* In<sub>2</sub>Ti<sub>2</sub>O<sub>7</sub> [No. 12]: vdW-DF energy of formation -2.62 eV per atom
* CdScBi [P4/nmm]: vdW-DF2 energy of formation -0.32 eV per atom